formula; space group; functional; remark; result; experiment
YIn₃N₄; Cm; DFT (r2SCAN); -; maximum directional lattice thermal conductivity at 300 K from the Boltzmann transport equation with r2SCAN 52.46 W/(m·K); -
MgHgO₂; R3̄m; r²SCANh, of the electrons alone, at long wavelengths; -; "birefringence 0.226; refractive index n 2.138"; -
rock-salt PbPo; -; r²SCAN+rVV10; -; "volumetric mass density 9.54 g/cm³; formation energy ΔEcp relative to the most competing phases -143 meV/atom; atomization energy per atom 3.11 eV/atom"; density 9.6 g/cm³ (halite)
ErAu2In; Fm-3m; r²SCAN, for the best-conducting or the mean polarisation; above a zero of ε1 at 3.43 eV that is too damped to count; lowest plasmon energy for the electric field along the most conductive direction or averaged over directions 12.46 eV; -